According to PBE0-D3(BJ), the gas-phase reaction SnF4(OMe2) → SnF4 + Me2O has a Sn-O distance to the leaving ligand in the reactant of 2.249 Å, a total Wiberg-Mayer bond order to the leaving ligand of 0.29, a relaxed force constant of the bond that breaks of 82 N/m, a Bader charge on the leaving ligand in the reactant of 0.11 e and an electronic dissociation energy to unrelaxed fragments of 126 kJ/mol.
At the PBE0-D3(BJ) level, the gas-phase reaction Sn(dmae)2 → Sn(dmae) + dmae (dmae: 2-dimethylaminoethoxo) shows a Sn-O distance to the leaving ligand in the reactant of 2.059 Å, a Sn-N distance to the leaving ligand in the reactant of 2.500 Å, a total Wiberg-Mayer bond order to the leaving ligand of 0.92, a Bader charge on the leaving ligand in the reactant of -0.64 e and an electronic dissociation energy to unrelaxed fragments of 408 kJ/mol.